Simulation summary

Calculations on the reaction O-SiMe3* + NH3 → O-H* + SiMe3(NH2) (inhibitor's displacement; following O-H* + SiMe3(NMe2) → O-SiMe3* + HNMe2; the grafted Si is bonded to one O of the surface) on α-cristobalite SiO2(101) with 4.9 single silanols per nm² (1.63 nm² cell) with transition-state theory on HSE06-D3(BJ)//r2SCAN+rVV10 (remark: not checked against measurements; a higher saddle may lie on the way) yield a log rate (base 10, s⁻¹ per free site) with the gas at 1 Torr as the initial state, at 100 °C of -15.3, a log rate (base 10, s⁻¹ per free site) with the gas at 1 Torr as the initial state, at 200 °C of -11.8, a log rate (base 10, s⁻¹ per free site) with the gas at 1 Torr as the initial state, at 300 °C of -9.4, a log rate (base 10, s⁻¹ per free site) with the gas at 1 Torr as the initial state, at 400 °C of -7.8, a base-10 logarithm of the rate constant (s⁻¹) at 100 °C, with the adsorbed state as the initial state of -13.2 and a base-10 logarithm of the rate constant (s⁻¹) at 200 °C, with the adsorbed state as the initial state of -7.9.
With transition-state theory on HSE06-D3(BJ)//r2SCAN+rVV10, we obtain for the reaction SiH2Cl2(g) → SiH2Cl* + Cl* (dissociative adsorption) at two bonded surface atoms (bare Ge and bare Ge) on otherwise H-terminated Si(110) (slab model with a 1.25 nm² lateral cell) (remark: r2SCAN+rVV10 missed its lab check on barriers) a log rate (base 10, s⁻¹ per free site) with the gas at 1 Torr as the initial state, at 400 °C of 1.3, a log rate (base 10, s⁻¹ per free site) with the gas at 1 Torr as the initial state, at 600 °C of 1.3, a log rate (base 10, s⁻¹ per free site) with the gas at 1 Torr as the initial state, at 800 °C of 1.3, a log rate (base 10, s⁻¹ per free site) with the gas at 1 Torr as the initial state, at 1000 °C of 1.4, a base-10 logarithm of the rate constant (s⁻¹) at 400 °C, with the adsorbed state as the initial state of 8.8 and a base-10 logarithm of the rate constant (s⁻¹) at 600 °C, with the adsorbed state as the initial state of 9.4.
With transition-state theory on rev-vdW-DF2//r2SCAN+rVV10, we obtain for the reaction GeH4(g) + H* → GeH3* + H2(g) (exchange with a surface group; the two bonds swap partners) at a surface Si atom on H-covered Si(001)-2×1, strained by −3.0% in its plane (2.22 nm² cell) (remark: not checked against measurements; a lower path may exist) a log rate (base 10, s⁻¹ per free site) with the gas at 1 Torr as the initial state, at 400 °C of -13.8, a log rate (base 10, s⁻¹ per free site) with the gas at 1 Torr as the initial state, at 600 °C of -9.8, a log rate (base 10, s⁻¹ per free site) with the gas at 1 Torr as the initial state, at 800 °C of -7.2 and a log rate (base 10, s⁻¹ per free site) with the gas at 1 Torr as the initial state, at 1000 °C of -5.4.
With transition-state theory on HSE06-D3(BJ)//r2SCAN+rVV10, we obtain for the etch step CCl4(g) → CCl3 (near the surface, with no covalent bond to it) + Cl (on 1 Hf), where the CCl3 is held as a cation (CCl4 breaking its C-Cl bond) on clean m-HfO2(-111) (periodic surface cell, 1.31 nm² in area) (remark: not checked against measurements; the saddle may be that of another motion) a lg(r/s⁻¹) per free surface site at 250 °C, starting from the gas at a pressure of 1 Torr of -2.5, a lg(r/s⁻¹) per free surface site at 600 °C, starting from the gas at a pressure of 1 Torr of -0.7, a base-10 logarithm of the forward rate constant in s⁻¹ at 25 °C, with the adsorbed state as the initial state of -8.0, a base-10 logarithm of the forward rate constant in s⁻¹ at 250 °C, with the adsorbed state as the initial state of 0.9 and a base-10 logarithm of the forward rate constant in s⁻¹ at 600 °C, with the adsorbed state as the initial state of 5.7.
Calculations on the reaction PH3(g) → PH2* + H* (dissociative adsorption) at the two atoms of one dimer (bare Ge and bare Ge) on clean Ge(001)-2×1 at an in-plane strain of −3.0% (slab model with a 2.41 nm² lateral cell) with transition-state theory on RPBE//r2SCAN+rVV10 (remark: r2SCAN+rVV10 missed its lab check on barriers) yield a log rate (base 10, s⁻¹ per free site) with the gas at 1 Torr as the initial state, at 300 °C of -2.9, a log rate (base 10, s⁻¹ per free site) with the gas at 1 Torr as the initial state, at 400 °C of -2.1, a log rate (base 10, s⁻¹ per free site) with the gas at 1 Torr as the initial state, at 500 °C of -1.5, a base-10 logarithm of the rate constant (s⁻¹) at 300 °C, with the adsorbed state as the initial state of 4.9, a base-10 logarithm of the rate constant (s⁻¹) at 400 °C, with the adsorbed state as the initial state of 6.0 and a base-10 logarithm of the rate constant (s⁻¹) at 500 °C, with the adsorbed state as the initial state of 6.8.
With transition-state theory on RPBE//r2SCAN+rVV10, we obtain for the reaction SiH3CH3(g) → SiH2CH3* + H* (dissociative adsorption; SiH2CH3 goes to the As atom and H to the Si atom) at the two atoms of one dimer (bare Si and bare As) on clean Si(001) 2×1 (slab model with a 2.36 nm² lateral cell) (remark: r2SCAN+rVV10 missed its lab check on barriers) a log rate (base 10, s⁻¹ per free site) with the gas at 1 Torr as the initial state, at 400 °C of -3.7, a log rate (base 10, s⁻¹ per free site) with the gas at 1 Torr as the initial state, at 600 °C of -2.4, a log rate (base 10, s⁻¹ per free site) with the gas at 1 Torr as the initial state, at 800 °C of -1.6 and a log rate (base 10, s⁻¹ per free site) with the gas at 1 Torr as the initial state, at 1000 °C of -1.0.
Calculations on the etch step (*N)2SiF2 + MeOH(g) → (*N)SiF2(OCH3) + *NH (MeOH breaking the Si-N back bond; once the site has reacted with 1 HF; the site also has a dative bond to *NH2) on β-Si3N4(0001) with 6.0 NH2 and 6.0 NH per nm² (1.50 nm² cell) with transition-state theory on HSE06-D3(BJ)//r2SCAN+rVV10 with a ωB97M-V cluster correction (remark: r2SCAN+rVV10 missed its lab check on barriers) yield a log10 of the rate of passage through the TS in s⁻¹ per free site from the gas-phase reactant at 1 Torr and 25 °C of -23.7, a log10 of the rate of passage through the TS in s⁻¹ per free site from the gas-phase reactant at 1 Torr and 250 °C of -13.4, a log10 of the rate of passage through the TS in s⁻¹ per free site from the gas-phase reactant at 1 Torr and 600 °C of -7.8, a log10 of the forward rate constant (s⁻¹) at 25 °C, starting from the adsorbed reactant of -21.7, a log10 of the forward rate constant (s⁻¹) at 250 °C, starting from the adsorbed reactant of -7.9 and a log10 of the forward rate constant (s⁻¹) at 600 °C, starting from the adsorbed reactant of -0.6.